Formula & Symmetry & Case & Method & Remark & Result \\
\hline
tetragonal scheelite bismuth vanadate & - & native vanadium interstitial & r²SCAN with HSE06 band edges & further charges may be stable & unpaired electrons (charge +5) 0.00; unpaired electrons (charge +3) 2; unpaired electrons (charge +2) 3; unpaired electrons (charge +1) 2; unpaired electrons (charge 0) 3; unpaired electrons (charge -1) 4 \\
monoclinic Zn$_{4}$(P$_{2}$S$_{6}$)$_{3}$ & C2/m & point defect Cl$_{\mathrm{S}}$, site 8j at 0.08 0.35 0.34 & r²SCAN+rVV10 with HSE06 band edges & - & unpaired electrons (charge +1) 0.00; unpaired electrons (charge 0) 1; unpaired electrons (charge -1) 0.00 \\
C6H6AgNO3S & P21/c & F on O's site, site 4e at 0.11 0.5 0.76 & r²SCAN+rVV10 with HSE06 band edges & - & unpaired electrons (charge +1) 0.00; unpaired electrons (charge 0) 1; unpaired electrons (charge -1) 0.00 \\
orthorhombic NaAgZnF$_{4}$ & Imma & point defect Zn$_{\mathrm{i}}$ & r²SCAN with HSE06 band edges & - & unpaired electrons (charge +2) 0.00; unpaired electrons (charge +1) 1; unpaired electrons (charge 0) 0.00 \\
cubic Ga$_{3}$AlN$_{4}$ & P$\bar{4}$3m & point defect C$_{\mathrm{N}}$ & r²SCAN with HSE06 band edges & further charges may be stable & unpaired electrons (charge +1) 2; unpaired electrons (charge 0) 1; unpaired electrons (charge -1) 0.00 \\
trigonal potassium hexafluorogermanate (K$_{2}$GeF$_{6}$) & P$\bar{3}$m1 & point defect V$_{\mathrm{F}}$ & r²SCAN with HSE06 band edges & - & unpaired electrons (charge +1) 0.00; unpaired electrons (charge 0) 1; unpaired electrons (charge -1) 0.00 \\
orthorhombic lithium tantalate (LiTaO$_{3}$) & Pnma & point defect Cl$_{\mathrm{O}}$, site 8d at 0.2 0.6 0.71 & r²SCAN with HSE06 band edges & further charges may be stable & unpaired electrons (charge +1) 0.00; unpaired electrons (charge 0) 1 \\
rhombohedral In$_{2}$(CN$_{2}$)$_{3}$ & R$\bar{3}$c & point defect S$_{\mathrm{N}}$ & r²SCAN with HSE06 band edges & further charges may be stable & unpaired electrons (charge +1) 0.00; unpaired electrons (charge 0) 1 \\
triclinic C$_{17}$H$_{15}$N$_{3}$O$_{4}$S & P$\bar{1}$ & point defect V$_{\mathrm{H}}$, site 2i at 0.18 0.68 0.92 & r²SCAN+rVV10 with HSE06 band edges & - & unpaired electrons (charge +1) 0.00; unpaired electrons (charge 0) 1 \\
tetragonal calcium selenate (CaSeO$_{4}$) & I4$_{1}$/a & point defect Co$_{\mathrm{Ca}}$ & r²SCAN with HSE06 band edges & further charges may be stable & unpaired electrons (charge +3) 4; unpaired electrons (charge +1) 4; unpaired electrons (charge 0) 3; unpaired electrons (charge -2) 3; unpaired electrons (charge -3) 4 \\
Sr2Zr7O16 & R-3 & Cl on O's site, site 18f at 0.01 0.28 0.96 & r²SCAN with HSE06 band edges & - & unpaired electrons (charge +1) 0.00; unpaired electrons (charge 0) 1; unpaired electrons (charge -1) 0.00 \\
orthorhombic Ag$_{2}$SnSeS$_{2}$ & Cmc2$_{1}$ & point defect Sb$_{\mathrm{Sn}}$ & r²SCAN+rVV10 with HSE06 band edges & - & unpaired electrons (charge +1) 0.00; unpaired electrons (charge 0) 1; unpaired electrons (charge -1) 0.00 \\
monoclinic Cu$_{2}$GaAlSe$_{2}$S$_{2}$ & C2 & point defect V$_{\mathrm{Ga}}$ & r²SCAN with HSE06 band edges & further charges may be stable & unpaired electrons (charge 0) 1; unpaired electrons (charge -2) 1; unpaired electrons (charge -3) 0.00 \\
orthorhombic LiMg$_{2}$InSe$_{4}$ & Pmn2$_{1}$ & point defect Mn$_{\mathrm{Mg}}$ & r²SCAN+rVV10 with HSE06 band edges & - & unpaired electrons (charge +1) 4; unpaired electrons (charge 0) 5 \\
tetragonal Ba$_{2}$TeSe$_{2}$ & I4/mmm & point defect F$_{\mathrm{Se}}$ & r²SCAN+rVV10 with HSE06 band edges & - & unpaired electrons (charge +1) 0.00; unpaired electrons (charge 0) 1; unpaired electrons (charge -1) 0.00 \\
monoclinic K$_{3}$VO$_{3}$S & P2$_{1}$/m & point defect N$_{\mathrm{S}}$ & r²SCAN with HSE06 band edges & - & unpaired electrons (charge +1) 2; unpaired electrons (charge 0) 1; unpaired electrons (charge -1) 0.00 \\